amorphous In-Ga-Zn-O (In:Ga:Zn = 1:3:6), Ga atom (bonded to 4 O; 2.56 Å from the defect) at interstitial H (charge +1; as a hydroxyl; nearest metals Zn at 2.3 Å, Ga at 2.5 Å, Ga at 2.6 Å, Zn at 2.7 Å and Ga at 3.1 Å); LAK on r2SCAN geometries (remark: such values missed their lab check; a learned potential made the glass); C_Q(⁷¹Ga) -9.4 MHz
amorphous gallium zinc oxide with an atomic Ga:Zn ratio of 1:1, Ga atom (bonded to 4 O; 3.42 Å from the defect) at an O vacancy holding one H (charge -1; as H on metal; the missing O was bonded to 1 Ga and 2 Zn; nearest metals Zn at 1.5 Å, Zn at 2.1 Å, Ga at 2.7 Å, Ga at 2.9 Å and Ga at 3.4 Å); r²SCAN (remark: such values missed their lab check; a learned potential made the glass; metals trap two of the electrons); C_Q(⁷¹Ga) 9.0 MHz; electric field gradient asymmetry parameter 0.17
amorphous Ga-Zn oxide (Ga:Zn = 1:2), Ga atom (bonded to 4 O; 3.01 Å from the defect) at interstitial H (charge +1; as a hydroxyl; nearest metals Ga at 2.5 Å, Zn at 2.5 Å, Zn at 2.8 Å, Ga at 3.0 Å and Zn at 3.3 Å); r²SCAN (remark: such values missed their lab check; a learned potential made the glass; includes a lasting rearrangement of the glass); C_Q(⁷¹Ga) -8.3 MHz; electric field gradient asymmetry parameter 0.62
amorphous gallium zinc oxide with an atomic Ga:Zn ratio of 2:1, Ga atom (bonded to 4 O; 3.32 Å from the defect) at an O vacancy with two H 3.4 and 5.8 Å away (charge +2; as one H on metal and a hydroxyl; the missing O was bonded to 2 Ga and 1 Zn; the metals nearest to the vacant site are Ga at 1.7 Å, Ga at 2.0 Å, Zn at 2.2 Å, Ga at 3.3 Å and Zn at 3.4 Å); HSE06 on r2SCAN geometries (remark: such values missed their lab check; a learned potential made the glass; includes a lasting rearrangement of the glass); C_Q(⁷¹Ga) 17.9 MHz